First-principles data

compound  space group  theory  remark  hole mass (harmonic mean over directions) [m_e]
monoclinic ordered Ge0.5Si0.5O2  C2  GLLB-SC  doubtful  4.597